Computed values

- V_In defect in the interface region of a-HfO2 on a-In2O3, distance from interface 1 into the amorphous In2O3: 3.0 Å: DFT-HSE06 (remark: one site in one model; a metastable level; the glass itself may hold the carrier; includes a wider rearrangement of the stack; a broken-symmetry spin state; this method missed its lab check) defect level (+2/+1) above EV of a-In2O3 0.83 eV